First-principles data

## α-zinc metaphosphate, point defect Zn_i
r2SCAN with HSE06 band edges results
remark: further charges may be stable
(2+/+) defect level above the top of the valence band: 5.06 eV
(2+/+) defect level below the bottom of the conduction band: 2.02 eV
(+/0) defect level above the top of the valence band: 5.23 eV
(+/0) defect level below the bottom of the conduction band: 1.85 eV

## CuGeAsS (R3m), point defect C_As
HSE06 results
(0/-) defect level above the top of the valence band: 0.07 eV
(0/-) defect level below the bottom of the conduction band: 0.32 eV

## In2GaF5 (C2/c), point defect Sn_Ga
HSE06 results
(+/-) defect level above the top of the valence band: 1.43 eV
(+/-) defect level below the bottom of the conduction band: 1.48 eV

## ordered Hg0.5Cd0.5O (C2/m), point defect In_Cd
HSE06 results
remark: The perfect crystal gains by a distortion that a defect or a carrier set off in another calculation, so it is probably unstable at 0 K, and these numbers are for the undistorted form
(+/0) defect level above the top of the valence band: 1.91 eV
(+/0) defect level below the bottom of the conduction band: 0.07 eV

## Ag2MgSiS4 (I-4), Si vacancy
HSE06 results
remark: further charges may be stable
(2-/3-) defect level above the top of the valence band: 2.22 eV
(2-/3-) defect level below the bottom of the conduction band: 0.71 eV
(3-/4-) defect level above the top of the valence band: 2.46 eV
(3-/4-) defect level below the bottom of the conduction band: 0.47 eV

## InPS4 (I-4), S on In's site
r2SCAN with HSE06 band edges results
(3+/2+) defect level above the top of the valence band: 0.00 eV
(3+/2+) defect level below the bottom of the conduction band: 3.50 eV
(2+/+) defect level above the top of the valence band: 0.26 eV
(2+/+) defect level below the bottom of the conduction band: 3.24 eV
(0/-) defect level above the top of the valence band: 1.36 eV
(0/-) defect level below the bottom of the conduction band: 2.14 eV

## α-germanium telluride (R3m), point defect Cu_i
r2SCAN+rVV10 with HSE06 band edges results
(+/0) defect level above the top of the valence band: 0.72 eV
(+/0) defect level below the bottom of the conduction band: 0.00 eV

## β-Ga2O3 (C2/m), Ca on Ga's site next to interstitial H
HSE06 results
(+/0) defect level above the top of the valence band: 0.48 eV
(+/0) defect level below the bottom of the conduction band: 3.71 eV